When indium-site aluminum (next to 2 Sb and 2 Te) in AgIn3Sb2Te2 (P-4m2, No. 115) (1 of 12 replaced) is calculated with hybrid DFT (HSE06), the substitution energy E_sub is -0.14 eV. When Rb2LiCdF6 (Fm-3m, No. 225) is calculated with SevenNet-0 (machine-learned potential), the bulk modulus B_0 is 38 GPa. We ran hybrid DFT (HSE06) on Zr4Ti7VMo4 (C2/m) (far pair) (remark: doubtful: the cells may differ in a second way, such as a distortion that only some of them made, so their differences needn't come from the stated change) and found that its average DOS within approximately ±0.4 eV of the Fermi level is 1.013 states/eV per atom. When SiC2N4 (Pn-3m, No. 224) is calculated with HSE06+BSE, the binding energy of the lowest zero-momentum exciton is 2.096 eV, the lowest dipole-allowed exciton energy is 4.165 eV, the strong-absorption edge at α = 10 × 10⁴ cm⁻¹ is 4.038 eV, the R(589 nm) is 8.497 % and the 589 nm refractive index is 1.823.